RuAl (space group Pm-3m), dissolved K, rich limits set by the pure elements or spontaneous vacancies, ignoring other compounds
functional: PBEsol on r2SCAN geometries
remark: the same calculation in r2SCAN missed its lab check; may not be converged with the cell's size; this route is in doubt
Q (V_Ru mechanism, equilibrium, Ru-rich, from the most stable site): 3.68 eV
equilibrium Ea for Ru-vacancy-assisted diffusion from the ground-state site, Al-rich: 2.42 eV